First-principles data

W6Co3NiAl6 (space group #174)
functional: HSE06
remark: doubtful: it includes the strain energy of another functional's geometry
mixing energy relative to W3Co2Al3 and W3Ni2Al3 in the P-62m structure: 1.737 meV atom⁻¹